Simulation summary

Within r2SCAN+rVV10, the (100) surface of Sr3BiP [Pnma] (ending in 2 Sr over Bi) is found to have a Δz of surface Sr (positive away from the slab center) of -0.48 Å.
Within r²SCAN, the (100) facet of half-Heusler PtSbY (outermost layer half a plane of Pt, subsurface YSb) is found to have a Δz of surface Pt (positive away from the slab center) of -0.57 Å.
Within r²SCAN, the (0001) facet of Fe₆Ge₆Zr [P6/mmm] (outermost layer half a plane of Ge, subsurface Ge) is found to have a Δz of surface Ge (positive away from the slab center) of 0.10 Å.
The (101̄) facet of Ca₅O₆Sr [C2/m] (outermost layer Ca5O6Sr, subsurface Ca5O6Sr) was studied in r²SCAN, where its Δz of surface O (positive away from the slab center) equals -0.06 Å, its Δz of surface Sr (positive away from the slab center) equals 0.12 Å and its Δz of surface Ca (positive away from the slab center) equals -0.06 Å.